* amorphous indium zinc oxide with an atomic In:Zn ratio of 1:5, O atom (of a hydroxyl; neighbours Zn at 1.97 Å (which has 5 O), Zn at 2.05 Å (5 O), Zn at 2.09 Å (5 O); H at 0.969 Å; 0.97 Å from the defect) at interstitial H (charge +1; as a hydroxyl; nearest metals Zn at 2.4 Å, Zn at 2.5 Å, Zn at 2.5 Å, Zn at 2.6 Å and Zn at 2.6 Å), spectral broadening 1 eV, measured ZnO peak used as the energy calibration standard: r²SCAN with half a core hole (remark: such values missed their lab check; a learned potential made the glass; includes a lasting rearrangement of the glass) onset of the O K-edge absorption (where the cross-section reaches 0.25 Mb) 533.90 eV, centroid of the O K-edge absorption (over 528 to 548 eV) 540.33 eV, peak energy of the O K-edge absorption (1st of 2 peaks) 539.1 eV, peak energy of the O K-edge absorption (2nd of 2 peaks) 543.5 eV
* a-InGaZnO (In:Ga:Zn = 4:1:1), O atom (of a hydroxyl; neighbours In at 2.21 Å (which has 6 O), In at 2.25 Å (6 O), In at 2.30 Å (6 O); H at 1.018 Å; 1.02 Å from the defect) at interstitial H (charge +1; as a hydroxyl; nearest metals In at 2.5 Å, In at 2.6 Å, In at 2.6 Å, In at 2.7 Å and Ga at 2.8 Å), spectral broadening 1 eV, measured ZnO peak used as the energy calibration standard: r²SCAN with a full core hole (remark: such values missed their lab check; a learned potential made the glass) onset of the O K-edge absorption (where the cross-section reaches 0.25 Mb) 533.11 eV, centroid of the O K-edge absorption (over 528 to 548 eV) 539.09 eV, peak energy of the O K-edge absorption (1st of 2 peaks) 534.8 eV, peak energy of the O K-edge absorption (2nd of 2 peaks) 539.3 eV
* amorphous gallium zinc oxide with an atomic Ga:Zn ratio of 1:1, O atom (neighbours Ga at 1.77 Å (which has 4 O), Zn at 1.93 Å (4 O), Zn at 2.06 Å (4 O)), quenched structure 2, no defects, broadening of 1 eV, energy axis shifted so the ZnO peak matches experiment: r²SCAN with half a core hole (remark: such values missed their lab check; a learned potential made the glass) onset of the O K-edge absorption (where the cross-section reaches 0.25 Mb) 531.79 eV, centroid of the O K-edge absorption (over 528 to 548 eV) 539.13 eV, peak energy of the O K-edge absorption (1st of 3 peaks) 536.7 eV, peak energy of the O K-edge absorption (2nd of 3 peaks) 539.1 eV, peak energy of the O K-edge absorption (3rd of 3 peaks) 544.3 eV
* amorphous indium gallium oxide with an atomic In:Ga ratio of 1:5, O atom (neighbours Ga at 1.85 Å (which has 5 O), In at 2.04 Å (6 O), In at 2.24 Å (6 O)), quenched structure 2, no defects, broadening of 1 eV, energy axis shifted so the ZnO peak matches experiment: r²SCAN with half a core hole (remark: such values missed their lab check; a learned potential made the glass) onset of the O K-edge absorption (where the cross-section reaches 0.25 Mb) 531.72 eV, centroid of the O K-edge absorption (over 528 to 548 eV) 538.74 eV, peak energy of the O K-edge absorption (1st of 3 peaks) 534.5 eV, peak energy of the O K-edge absorption (2nd of 3 peaks) 537.8 eV, peak energy of the O K-edge absorption (3rd of 3 peaks) 539.6 eV
* amorphous Ga-Zn oxide (Ga:Zn = 1:2), O atom (neighbours Ga at 1.82 Å (which has 4 O), Ga at 1.89 Å (4 O), Ga at 1.91 Å (4 O); 2.5 Å from the defect) at an O vacancy (charge +2; the missing O was bonded to 2 Ga and 2 Zn; nearest metals Zn at 2.1 Å, Ga at 2.2 Å, Ga at 2.5 Å, Zn at 2.6 Å and Zn at 3.1 Å), 1 eV broadening, energy scale calibrated to ZnO's measured peak: r²SCAN with a full core hole (remark: such values missed their lab check; a learned potential made the glass; includes a lasting rearrangement of the glass) onset of the O K-edge absorption (where the cross-section reaches 0.25 Mb) 532.78 eV, centroid of the O K-edge absorption (over 528 to 548 eV) 539.07 eV, peak energy of the O K-edge absorption (1st of 2 peaks) 534.2 eV, peak energy of the O K-edge absorption (2nd of 2 peaks) 544.7 eV
* a-InGaZnO (In:Ga:Zn = 1:3:2), O atom (of a hydroxyl; neighbours Ga at 1.92 Å (which has 5 O), In at 2.18 Å (5 O); H at 0.980 Å; 0.98 Å from the defect) at interstitial H (charge +1; as a hydroxyl; nearest metals Ga at 2.5 Å, In at 2.6 Å, Zn at 2.7 Å, Ga at 2.9 Å and Ga at 3.3 Å), spectral broadening 1 eV, measured ZnO peak used as the energy calibration standard: LAK with a full core hole on r²SCAN geometries (remark: such values missed their lab check; a learned potential made the glass) onset of the O K-edge absorption (where the cross-section reaches 0.25 Mb) 533.66 eV, centroid of the O K-edge absorption (over 528 to 548 eV) 539.37 eV, peak energy of the O K-edge absorption (1st of 3 peaks) 536.4 eV, peak energy of the O K-edge absorption (2nd of 3 peaks) 539.3 eV, peak energy of the O K-edge absorption (3rd of 3 peaks) 543.3 eV
* a-In2O3, mean spectrum of 8 random O atoms, quenched structure 6, no defects, broadening of 1 eV, energy axis shifted so the ZnO peak matches experiment: r²SCAN with half a core hole (remark: such values missed their lab check; a learned potential made the glass) onset of the O K-edge absorption (where the cross-section reaches 0.25 Mb) 531.62 eV, centroid of the O K-edge absorption (over 528 to 548 eV) 538.47 eV, peak energy of the O K-edge absorption (1st of 2 peaks) 533.6 eV, peak energy of the O K-edge absorption (2nd of 2 peaks) 539.9 eV
* amorphous phase of InGaZnO4 (3 K/ps quench), O atom (neighbours Ga at 1.82 Å (which has 4 O), Zn at 2.04 Å (4 O), In at 2.15 Å (5 O); 4.0 Å from the defect) at an O vacancy (charge 0; the missing O was bonded to 2 In and 1 Zn; nearest metals Zn at 1.6 Å, In at 1.9 Å, In at 1.9 Å, Ga at 3.3 Å and Zn at 3.6 Å), spectral broadening 1 eV, measured ZnO peak used as the energy calibration standard: r²SCAN with half a core hole (remark: such values missed their lab check; a learned potential made the glass) onset of the O K-edge absorption (where the cross-section reaches 0.25 Mb) 531.75 eV, centroid of the O K-edge absorption (over 528 to 548 eV) 538.68 eV, peak energy of the O K-edge absorption (the only peak) 538.4 eV